Simulation summary

PET-OMat-S (machine-learned potential) run on tetragonal IrRhCo2 (I-4m2, #119), (100) facet, 3.6 Å thick finished: surface formation energy = 2.44 J/m2
HSE06 run on NiC2N2Se2 (C2/m) finished: theoretical bandgap = 2.23 eV
SevenNet-l3i5 (machine-learned potential) run on tetragonal Mg2Rh2Zn (P4/mbm, #127), neutral antisite magnesium on the zinc sublattice (MgZn), 40-atom supercell, referenced to the pure elements finished: E_form = 0.27 eV
HSE06 run on tetragonal RuPt9Pd2 (P4/mmm, #123) finished: density of states within about 0.4 eV of the Fermi energy = 1.065 states/eV per atom
r2SCAN run on tetragonal Fe5GaAl2 (I4/mmm, #139) (remark: doubtful: it relaxed to a cell whose proportions differ from the given one's by over 8%) finished: density of states within about 0.4 eV of the Fermi energy = 0.647 states/eV per atom, spin polarization near the Fermi level = -42.41 %, maximum spin magnetic moment on a single atom = 2.765 Bohr magnetons
PET-OMAD-S (machine-learned potential) run on monoclinic Ti4Zn2AlGa5 (Cm, #8) finished: vt (polycrystal) = 3.269 km/s, θD^el = 437.7 K
LDA run on BaAg2Ge2, (100)-oriented slab, t ≈ 9 Å, outermost Ag atoms replaced with Cd (remark: doubtful) finished: density of states within about 0.2 eV of the Fermi energy = 0.457 states/eV per atom
v2-sregTM run on tetragonal Ti2TaIr (P4/mmm, #123), (110) facet, 6.5 Å thick finished: workfunction = 4.54 eV
HSE06 run on tetragonal Ta4AlGe (I422, #97), (100) facet, 9.4 Å thick finished: workfunction = 3.67 eV
PBEsol run on trigonal Y3CoAl3Sn2 (P31m, #157), neutral antisite cobalt on the yttrium sublattice (CoY), periodic cell with 27 atoms finished: density of states within about 0.4 eV of the Fermi energy = 0.468 states/eV per atom, spin polarization near the Fermi level = -16.94 %, total magnetic moment per cell = 1.8 Bohr magnetons, maximum spin magnetic moment on a single atom = 1.435 Bohr magnetons
LDA run on monoclinic HgPb2Br4 (C2/m, #12), neutral lead-site vacancy (VPb), 35-atom supercell, referenced to the pure elements (remark: doubtful: it includes the strain energy of another functional's geometry) finished: E_form = 1.60 eV
HISS run on tetragonal Sc2TiRh5B2 (P4/mbm, #127) finished: density of states within about 0.4 eV of the Fermi energy = 0.169 states/eV per atom
DD-r2SCANH run on tetragonal LiSr4TaNb2O12 (I4/mmm, #139) finished: theoretical bandgap = 4.70 eV
r2SCAN run on Hf3Rh2NiGa3 (P31m) finished: lattice parameter a = 7.137 Å, c-axis length = 3.291 Å
PBEsol run on rhombohedral Cu4GaP10 (R3m, #160), silver incorporated on the copper sublattice (AgCu) (6-fold site), site fraction 1/8 finished: density of states within about 0.4 eV of the Fermi energy = 0.314 states/eV per atom
r2SCAN run on alpha-MoB2 (P6/mmm) finished: density of states within about 0.4 eV of the Fermi energy = 0.470 states/eV per atom
r2SCAN run on tetragonal CdZn2STe2 (I-4m2, #119), (100) facet, 8.4 Å thick finished: valence band maximum below the vacuum level = 5.37 eV
rSCAN run on tetragonal Sr2Pt3PdAl4 (P-4m2, #115) finished: density of states within about 0.4 eV of the Fermi energy = 0.465 states/eV per atom
HSE06 run on tetragonal ScPtIn2 (I4/mmm, #139), (100) facet, 6.7 Å thick (remark: doubtful: it includes the strain energy of another functional's geometry) finished: surface formation energy = 1.00 J/m2
PBEsol run on monoclinic Au5Ag2 (C2/c, #15), (001) facet, 11.2 Å thick finished: workfunction = 4.84 eV
PBEsol run on tetragonal Zr4Ag (I4/m, #87), (110) facet, 10.0 Å thick finished: surface formation energy = 2.29 J/m2
PBEsol run on triclinic Co2Pt3NiCuAu (P-1, #2) finished: E_form = -0.01 eV/atom
HSE06 run on orthorhombic In2Ga3N5 (Imm2, #44), neutral antisite gallium on the indium sublattice (GaIn), 30-atom supercell, referenced to the pure elements finished: E_form = -1.19 eV
r2SCAN+rVV10 run on rhombohedral Na2MnTeO6 (R3, #146), selenium incorporated on the oxygen sublattice (SeO) (3-fold site), site fraction 1/24 finished: theoretical widest DOS gap near the Fermi level EF = 1.578 eV, theoretical HOMO-LUMO gap = 1.578 eV